Crystal & Space group & Case & Theory & Remark & Isotropic ²⁹Si hyperfine parameter A$_{iso}$ [MHz] & Axial component b of the ²⁹Si hyperfine tensor (A∥ = a + 2b) [MHz] \\
\hline
4H-silicon carbide & P6$_3$mc & rhodium on the silicon site, 4H polytype, charge -2, spin 3/2, on the hexagonal site of Si, about C3v symmetry, nucleus: Si with 4 C at 1.83 to 1.90 Å, 3.08 Å from the atom with the most spin, mean of 3 alike & r²SCAN on HSE06 geometries & the isotropic part lacks core polarization & -3.47 & 0.17 \\
diamond cubic Si & Fd-3m & Au on Si's site next to Ga on Si's site, charge 0, spin 1, about C3v symmetry, nucleus: Si with 4 Si at 2.34 to 2.36 Å, 3.91 Å from the atom with the most spin, mean of 6 alike & DD-PBE0 on HSE06 geometries & the ground state is unsure; the isotropic part lacks core polarization & -3.83 & -1.90 \\